DFT results

1. CuZn9S9I [Pmc21]: r²SCAN+rVV10 mean surface energy of the equilibrium shape 0.33 J/m², share of the equilibrium shape on its main form of face 67 %, flatness of the equilibrium shape 3.6, formation energy of a 5 nm particle -0.793 eV per atom
2. FeMnO<sub>24</sub>P<sub>6</sub>Sb<sub>2</sub>Sn [#1]: r²SCAN+U (remark: the magnetic order is undecided) net magnetic moment 0.03 μB/atom
3. AlLiSb<sub>2</sub>Se<sub>2</sub>Sr<sub>3</sub> [#14], neutral Se vacancy, Se-rich chemical potentials: r2SCAN formation energy 5.16 eV
4. corundum-type Mg<sub>4</sub>O<sub>9</sub>Ta<sub>2</sub>: DD-r²SCANH with spin-orbit coupling calculated band gap 7.29 eV